Simulation summary

Within PET-MAD-S 1.6 (machine-learned potential), IrAg2CuAl4 (No. 156) (-0.8% uniaxial strain parallel to [11-20]) is found to have an E_strain of 0.424 meV per atom and a σ (uniaxial, tension positive) of -1.100 GPa. dihafnium silicide (No. 140) ((001) in-plane biaxial strain of +1.2%) was studied in HSEsol (remark: without LO-TO splitting), where its top zone-centre optical mode equals 353 cm⁻¹.